Simulation summary

[MACE-MPA-0 (machine-learned potential)] zinc monoarsenide(001) [Pbca, #61], 11.5 Å film: surface energy = 0.45 J m-2